Simulation summary

amorphous SiO2 slab bearing 4.1 OH per square nanometer of surface, band of the Si-O stretch of OH bonded to Si (the higher in wavenumber of 2 such; one mode per cell) at the reacting site before the step O-H* + O-HfCl3* → (O)2HfCl2* + HCl (earlier: HfCl4 binds at O-H and loses Cl as HCl), simulation cell of 1.5 nm²; rev-vdW-DF2 (remark: one small patch, and a learned potential made the glass); bond length averaged over the stretching bonds: 1.603 Å